DFT results

| compound | system | functional | remark | result |
|---|---|---|---|---|
| anatase TiO2 with 1 Sc for Ti and 1 F for O in 16 formula units | lowest arrangement found, stress-free, space group Pmm2, the ideal anatase cell's axes a ≤ b, single domain at 0 K and fixed strain | GGA-PBEsol | the same calculation in r2SCAN+rVV10 missed its lab check | mean static permittivity 53.6; static permittivity along a 57.2; static permittivity along b 76.6; static permittivity along c 27.1 |
| rutile TiO₂ with 1 Ti replaced by Mg and 2 interstitial hydrogen in a supercell of 8 formula units | most stable configuration found, fully relaxed cell, monoclinic Cm, parent rutile axes with a ≤ b, monodomain, constant strain, T = 0 K | GGA-PBEsol | the same calculation in r2SCAN+rVV10 missed its lab check; undoped rutile TiO2 comes out much too soft | mean static permittivity 62.1; static permittivity along a 41.6; static permittivity along b 42.2; static permittivity along c 102 |
| ZrO₂ with the monoclinic P21/c structure, Bi acceptors on 12.5% of the cation sublattice, O-site vacancies (3.12%) providing charge compensation | fully relaxed, single Zr₂₈Bi₄O₆₂ SQS | r2SCAN+rVV10 | the monoclinic phase is strongly distorted | mean static permittivity (at fixed strain) 22.2; lowest principal static permittivity (at fixed strain) 18.4; middle principal static permittivity (at fixed strain) 22.8; highest principal static permittivity (at fixed strain) 25.5 |
| ZrO₂ with the monoclinic P21/c structure, B acceptors on 12.5% of the cation sublattice, O-site vacancies (3.12%) providing charge compensation | fully relaxed, single Zr₂₈B₄O₆₂ SQS | r2SCAN meta-GGA | - | mean static permittivity (at fixed strain) 17.8; lowest principal static permittivity (at fixed strain) 15.6; middle principal static permittivity (at fixed strain) 18.3; highest principal static permittivity (at fixed strain) 19.6 |
| tetragonal (P42/nmc) Hf₀.₅Zr₀.₅O₂ co-doped with 6.25 at.% Ge and 6.25 at.% Ti (cation basis) | fully relaxed, single Hf₁₄Zr₁₄Ge₂Ti₂O₆₄ SQS | r2SCAN+rVV10 | this method missed its lab check; the cell is held, and may deform if free; functionals disagree widely | mean static permittivity (at fixed strain) 49.2; lowest principal static permittivity (at fixed strain) 19.0; middle principal static permittivity (at fixed strain) 50.2; highest principal static permittivity (at fixed strain) 78.4 |
| ZrO₂:Sc,Ta (3.12 and 3.12 cat%, respectively) in the monoclinic P21/c phase | fully relaxed, single Zr₃₀ScTaO₆₄ SQS | r2SCAN+rVV10 | - | mean static permittivity (at fixed strain) 19.9; lowest principal static permittivity (at fixed strain) 16.2; middle principal static permittivity (at fixed strain) 20.9; highest principal static permittivity (at fixed strain) 22.7 |
| anatase TiO₂ supercell of 8 formula units with 1 Ti replaced by Sc and 1 Li added interstitially | lowest arrangement found, stress-free, space group Cmm2, the ideal anatase cell's axes a ≤ b, single domain at 0 K and fixed strain | DFT-LDA | the same calculation in r2SCAN+rVV10 missed its lab check; functionals disagree over twofold along one direction; functionals give different space groups; the cell is polar, so this may be a frozen ferroelectric's response | mean static permittivity 99.8; static permittivity along a 164; static permittivity along b 112; static permittivity along c 23.5 |
| monoclinic (P21/c) ZrO2 with Ce on 12.5% of the cation sites, with the dopants filling adjacent cation planes in turn, normal to the polar phase's b axis | stress-free, Zr28Ce4O64 cell | r2SCAN+rVV10 | - | mean static permittivity (at fixed strain) 21.8; lowest principal static permittivity (at fixed strain) 18.4; middle principal static permittivity (at fixed strain) 22.6; highest principal static permittivity (at fixed strain) 24.3 |
| 8-formula-unit anatase TiO₂ supercell with 3 Sn substituted for Ti | one SQS realization, zero-stress geometry, s.g. P2, axes in the parent anatase setting with a ≤ b, fixed-cell monodomain response at 0 K | r2SCAN+rVV10 with PBEsol's Born charges and ε∞ | this method missed its lab check | mean static permittivity 34.8; static permittivity along a 43.1; static permittivity along b 43.1; static permittivity along c 18.1 |
| perovskite SrTiO3 | (001) film at 0% biaxial strain, space group Cc, pseudocubic axes a ≤ b, single domain at 0 K and fixed strain | GGA-PBEsol | the same calculation in r2SCAN+rVV10 missed its lab check; a very soft mode makes the permittivity uncertain normal to the film; functionals disagree on how polar it is; the cell is polar, so this may be a frozen ferroelectric's response; its symmetry isn't settled; omits the quantum motion that keeps real SrTiO3 non-polar | mean static permittivity 249; static permittivity normal to the film 279; static permittivity along a 232; static permittivity along b 237; static permittivity along c 279 |
| HfO₂ in the tetragonal P42/nmc phase with 6.25% silicon substitution on the cation sublattice | on a (111) polar-phase template at 0% epitaxial strain, in its own energetically favored orientation, one Hf₃₀Si₂O₆₄ quasirandom configuration | DFT-LDA | the same calculation in r2SCAN+rVV10 missed its lab check; the tetragonal cell is distorted, and is tetragonal only on average; linear only in small fields; functionals disagree widely | mean static permittivity (at fixed strain) 46.0; static permittivity normal to the film (at fixed strain, with its fourfold axis at about 55° to the film's normal) 49.2; lowest principal static permittivity (at fixed strain) 19.9; middle principal static permittivity (at fixed strain) 41.8; highest principal static permittivity (at fixed strain) 76.1 |
| monoclinic (P21/c) Hf0.5Zr0.5O2 | clamped to the polar phase's (111) plane at -2% biaxial strain, in its own lowest orientation, one quasi-random Hf16Zr16O64 cell | GGA-PBEsol | not checked against measurements; the monoclinic phase is strongly distorted | mean static permittivity (at fixed strain) 21.7; static permittivity normal to the film (at fixed strain, with its long axis at about 55° to the film's normal, its twofold axis at about 55° to the film's normal and the normal within its acute angle) 20.9; mean optical permittivity 5.12; lowest principal static permittivity (at fixed strain) 16.3; middle principal static permittivity (at fixed strain) 21.3; highest principal static permittivity (at fixed strain) 27.4 |
| 8-formula-unit anatase TiO₂ supercell with 6 Ge substituted for Ti | stress-free C2/m structure, single quasirandom configuration, ideal anatase frame with a ≤ b, single-domain state at fixed strain and 0 K | r2SCAN+rVV10 with PBEsol's Born charges and ε∞ | this method missed its lab check | mean static permittivity 14.2; static permittivity along a 15.1; static permittivity along b 16.4; static permittivity along c 11.0 |
| Ge:Hf₀.₅Zr₀.₅O₂, monoclinic P21/c, with Ge on 3.12% of cation sites and uncompensated V_O on 1.56% of O sites | fully relaxed, single Zr₁₆Hf₁₅GeO₆₃ SQS | r2SCAN meta-GGA | not checked against measurements | mean static permittivity (at fixed strain) 18.9; mean optical permittivity 4.75; lowest principal static permittivity (at fixed strain) 15.9; middle principal static permittivity (at fixed strain) 19.7; highest principal static permittivity (at fixed strain) 21.0 |
| P42/nmc tetragonal ZrO₂:N (6.25% of anion sites) with charge-compensating V_O (3.12% of O sites) | σ = 0, Zr₃₂O₅₈N₄ supercell | r2SCAN+rVV10 | this method missed its lab check | mean static permittivity (at fixed strain) 42.6; lowest principal static permittivity (at fixed strain) 21.5; middle principal static permittivity (at fixed strain) 48.5; highest principal static permittivity (at fixed strain) 57.8 |
| La–Ce co-doped polar o-phase HfO₂ (Pca2_1) with La on 12.5% and Ce on 6.25% of cation sites, compensated by vacancies on 3.12% of O sites | fully relaxed, single Hf₂₆La₄Ce₂O₆₂ SQS | r2SCAN meta-GGA | the polar phase is strongly distorted | mean static permittivity (at fixed strain) 26.1; static permittivity along the long axis a (at fixed strain) 23.0; static permittivity along b (at fixed strain) 27.1; static permittivity along the polar axis c (at fixed strain) 28.3 |
| polar orthorhombic (Pca21) HfO₂ with Ca on 6.25% of the cation sites and compensating vacancies on 3.12% of the O sites | (001) film, +2% biaxial strain, one Hf₃₀Ca₂O₆₂ SQS | GGA-PBEsol | not checked against measurements | mean static permittivity (at fixed strain) 24.5; static permittivity normal to the film (at fixed strain) 25.2; mean optical permittivity 4.98; static permittivity along the long axis a (at fixed strain) 21.5; static permittivity along b (at fixed strain) 26.7; static permittivity along the polar axis c (at fixed strain) 25.2 |
| monoclinic (P21/c) HfO2 with Sc on 12.5% of the cation sites and Nb on 12.5% of the cation sites | stress-free, one quasi-random Hf24Sc4Nb4O64 cell | DFT-LDA | - | mean static permittivity (at fixed strain) 19.1; lowest principal static permittivity (at fixed strain) 15.4; middle principal static permittivity (at fixed strain) 19.9; highest principal static permittivity (at fixed strain) 22.0 |
| rutile TiO₂/HfO₂ (101) superlattice | alternating 2 and 1 cation planes, relaxed to zero stress, space group P21/c, ideal rutile axes, single-domain response at constant strain and 0 K | DFT-LDA | the same calculation in r2SCAN+rVV10 missed its lab check; the rutile cell can't hold a distortion that may lower it; undoped rutile TiO2 comes out much too soft | mean static permittivity 163; static permittivity normal to the layers 81.7; static permittivity along a 150; static permittivity along b 184; static permittivity along c 153 |
| TiO₂ (anatase, 8 f.u.) with Ti partially replaced by 2 Al and 2 Ta | most stable configuration found, cell and ions fully relaxed, C222 symmetry, ideal anatase axes (a ≤ b), single-domain response at fixed strain, T = 0 K | r2SCAN+rVV10 with PBEsol's Born charges and ε∞ | this method missed its lab check | mean static permittivity 26.8; static permittivity along a 30.5; static permittivity along b 30.5; static permittivity along c 19.3 |
| monoclinic (P21/c) HfO2 with Y on 12.5% of the cation sites and compensating vacancies on 3.12% of the O sites, with the dopants filling adjacent cation planes in turn, normal to the polar phase's a axis | σ = 0, Hf₂₈Y₄O₆₂ supercell | r2SCAN+rVV10 | - | mean static permittivity (at fixed strain) 16.8; lowest principal static permittivity (at fixed strain) 14.2; middle principal static permittivity (at fixed strain) 17.6; highest principal static permittivity (at fixed strain) 18.7 |
| Hf₀.₅Zr₀.₅O₂ in the tetragonal P42/nmc phase with 6.25% titanium substitution on the cation sublattice | on a (111) polar-phase template at -2% epitaxial strain, in its own energetically favored orientation, one Hf₁₅Zr₁₅Ti₂O₆₄ quasirandom configuration | GGA-PBEsol | the same calculation in r2SCAN+rVV10 missed its lab check; the tetragonal cell is distorted, and is tetragonal only on average | mean static permittivity (at fixed strain) 26.7; static permittivity normal to the film (at fixed strain, with its fourfold axis at about 55° to the film's normal) 24.3; lowest principal static permittivity (at fixed strain) 19.0; middle principal static permittivity (at fixed strain) 26.6; highest principal static permittivity (at fixed strain) 34.6 |
| (Zn, W) co-doped rutile TiO₂ with 1 Zn and 1 W on Ti sites in 8 formula units | most stable configuration found, fully relaxed cell, monoclinic Cm, parent rutile axes with a ≤ b, monodomain, constant strain, T = 0 K | r2SCAN+rVV10 with PBEsol's Born charges and ε∞ | this method missed its lab check; a very soft mode makes the permittivity uncertain along one axis; functionals give different space groups; the cell is polar, so this may be a frozen ferroelectric's response; undoped rutile TiO2 comes out much too soft | mean static permittivity 164; static permittivity along a 210; static permittivity along b 210; static permittivity along c 72.7 |
| HfO₂ with the monoclinic P21/c structure, Al acceptors on 6.25% of the cation sublattice, O-site vacancies (1.56%) providing charge compensation | fully relaxed, single Hf₃₀Al₂O₆₃ SQS | HSE06 hybrid DFT | - | mean static permittivity (at fixed strain) 16.7; lowest principal static permittivity (at fixed strain) 14.3; middle principal static permittivity (at fixed strain) 17.1; highest principal static permittivity (at fixed strain) 18.7 |
| Ti-substituted Pca2₁ HfO₂, 9.38% of cation sites | fully relaxed, single Hf₂₉Ti₃O₆₄ SQS | r2SCAN+rVV10 | - | mean static permittivity (at fixed strain) 24.6; static permittivity along the long axis a (at fixed strain) 21.0; static permittivity along b (at fixed strain) 26.5; static permittivity along the polar axis c (at fixed strain) 26.3 |
| polar orthorhombic (Pca21) ZrO₂ with Yb on 18.8% of the cation sites and compensating vacancies on 4.69% of the O sites | fully relaxed, single Zr₂₆Yb₆O₆₁ SQS | DFT-LDA | the polar phase is strongly distorted | mean static permittivity (at fixed strain) 28.4; static permittivity along the long axis a (at fixed strain) 24.4; static permittivity along b (at fixed strain) 25.8; static permittivity along the polar axis c (at fixed strain) 35.1 |
| tetragonal (P42/nmc) HfO2 with Sr on 6.25% of the cation sites and compensating vacancies on 3.12% of the O sites, with the dopants filling adjacent cation planes in turn, normal to the polar phase's c axis | stress-free, Hf30Sr2O62 cell | r2SCAN meta-GGA | the same calculation in r2SCAN+rVV10 missed its lab check; the tetragonal cell is distorted, and is tetragonal only on average | mean static permittivity (at fixed strain) 30.2; lowest principal static permittivity (at fixed strain) 25.4; middle principal static permittivity (at fixed strain) 28.8; highest principal static permittivity (at fixed strain) 36.4 |
| perovskite SrSnO3 | (111) film at 0% biaxial strain, space group Pnma, pseudocubic axes a ≤ b ≤ c, single domain at 0 K and fixed strain | DFT-LDA | not checked against measurements | mean static permittivity 16.1; static permittivity normal to the film 16.7; static permittivity along a 16.9; static permittivity along b 15.7; static permittivity along c 15.7 |
| tetragonal polymorph of ZrO₂ (P42/nmc) | in-plane lattice fixed to the polar phase's (111) plane at -2% biaxial strain, most stable orientation of this phase | GGA-PBEsol | the same calculation in r2SCAN+rVV10 missed its lab check | mean static permittivity (at fixed strain) 50.7; static permittivity normal to the film (at fixed strain, with its fourfold axis at about 55° to the film's normal) 71.1; lowest principal static permittivity (at fixed strain) 19.3; middle principal static permittivity (at fixed strain) 42.0; highest principal static permittivity (at fixed strain) 90.8 |
| Ce-substituted Pca2₁ Hf₀.₅Zr₀.₅O₂, 6.25% of cation sites | (001) film, +1% biaxial strain, one Hf₁₅Zr₁₅Ce₂O₆₄ SQS | r2SCAN meta-GGA | not checked against measurements | mean static permittivity (at fixed strain) 26.2; static permittivity normal to the film (at fixed strain) 27.3; mean optical permittivity 5.01; static permittivity along the long axis a (at fixed strain) 22.2; static permittivity along b (at fixed strain) 29.0; static permittivity along the polar axis c (at fixed strain) 27.3 |
| C-doped m-Hf₀.₅Zr₀.₅O₂ (P21/c), 6.25 cat% C | fully relaxed, single Hf₁₅Zr₁₅C₂O₆₄ SQS | r2SCAN+rVV10 | - | mean static permittivity (at fixed strain) 17.2; lowest principal static permittivity (at fixed strain) 15.1; middle principal static permittivity (at fixed strain) 18.0; highest principal static permittivity (at fixed strain) 18.6 |
| tetragonal polymorph of HfO₂ (P42/nmc) | in-plane lattice fixed to the polar phase's (001) plane at -2% biaxial strain, most stable orientation of this phase | r2SCAN meta-GGA | the same calculation in r2SCAN+rVV10 missed its lab check; functionals disagree widely | mean static permittivity (at fixed strain) 110.6; static permittivity normal to the film (at fixed strain, with its fourfold axis along the film's normal) 16.4; lowest principal static permittivity (at fixed strain) 16.4; middle principal static permittivity (at fixed strain) 116.6; highest principal static permittivity (at fixed strain) 198.8 |